Computed values

amorphous Al2O3 surface with an OH density of 7.2 nm⁻², reaction SiMe3Cl → SiMe3* + Cl* (SiMe3Cl = chlorotrimethylsilane), 1.11 nm² cell, gas at 10 Pa
functional: transition-state theory on HSE06-D3(BJ)//r2SCAN+rVV10
remark: r2SCAN+rVV10 missed its lab check on sticking probabilities; one patch of a glass that a learned potential made; the slab has a lower form; with estimated vibrations
log10 of the rate constant from the adsorbed state in s⁻¹ at 250 °C: -0.8

amorphous SiO2 surface with an OH density of 4.1 nm⁻², reaction O-H* + HfCp2Me2 → O-Hf(C5H5)Me2* + CpH (HfCp2Me2 = bis(cyclopentadienyl)dimethylhafnium), 1.45 nm² cell, gas at 10 Pa
functional: transition-state theory on HSE06-D3(BJ)//r2SCAN+rVV10
remark: r2SCAN+rVV10 missed its lab check on sticking probabilities; one patch of a glass that a learned potential made; the saddle may be that of another motion; the slab has a lower form; with estimated vibrations
log10 of the rate constant from the adsorbed state in s⁻¹ at 250 °C: -3.1

a-Si3N4 with an areal density of 4.3 per nm² for NH2 and 4.3 per nm² for NH, reaction Ru(tmm)(CO)3 → Ru(tmm)(CO)2* + CO (Ru(tmm)(CO)3 = tricarbonyl(trimethylenemethane)ruthenium) at a full inhibitor layer of butanoic acid (bound by nPrCOOH + NH2* → C4H7O2* + NH3; 4.3 per nm²), less one molecule per cell,, 1.16 nm² cell, gas at 10 Pa
functional: transition-state theory on ωB97M-V//r2SCAN+rVV10
remark: not checked against measurements; its edge-sharing tetrahedra may be unusually reactive; one patch of a glass that a learned potential made; the slab has a lower form; with estimated vibrations
log10 of the rate constant from the adsorbed state in s⁻¹ at 250 °C: -5.8

clean (110) surface of tungsten, reaction [S]* + Hf(NMe2)4 → NMe2* + [S]Hf(NMe2)3* (Hf(NMe2)4 = tetrakis(dimethylamido)hafnium) at a full inhibitor layer of benzenethiol (bound by PhSH → C6H5* + S* + ½ H2; 2.0 per nm²), 1.48 nm² cell, gas at 10 Pa
functional: transition-state theory on optB88-vdW//r2SCAN+rVV10
remark: not checked against measurements; an unconfirmed saddle; with estimated vibrations
log10 of the rate constant from the adsorbed state in s⁻¹ at 250 °C: -8.1